Computed values

Crystal & Space group & Case & Theory & Result \\
\hline
MoGe & P6/mmm & (10-10) surface, 10.9 Å film & PET-MAD-S 1.6 (machine-learned potential) & surface formation energy 2.23 J/m² \\
HgGeNAs & P3m1 & (112̄0) surface, 7.7 Å thick film & PBEsol+D3(BJ) & electron affinity 4.27 eV \\